Simulation summary

Crystal	Symmetry	Case	Method	Result
ordered CdTe0.5Se0.5	P-4m2, no. 115	-	BLYP	maximum phonon frequency at Γ (simulation cell) 160.6 cm-1; ΔE_mix vs. F-43m CdTe and F-43m CdSe 15.32 meV/atom
WO2	R3m	sheet, 2 layers	HSE06@PBE	calculated minimum vertical band gap 2.446 eV